Simulation summary

The (110) surface of MgNb2Ir3 (space group P4/mmm) (6.2 Å film) was studied in HSE03, where its density of states within about 0.2 eV of the Fermi level equals 0.561 states/eV per atom.